{"compound": "aqueous conversion of [Ti(C6H8N3O2)(OH)3] (distorted octahedral, singlet, ligand bound by 1 amine N, 1 carboxyl O and 1 ring N, protonated at ring N) to [Ti(C6H8N3O2)(OH)3(H2O)] (octahedral, singlet, ligand bound by 1 amine N and 1 carboxyl O, protonated at ring N)", "system": "balanced by liquid water; ligand, in any protonation state: L-histidinate", "method": "r2SCAN-D4/SMD//B3LYP-D4 with no outer waters", "remark": "not checked against measurements", "standard Gibbs energy change at 25 °C [kJ/mol]": 16.3}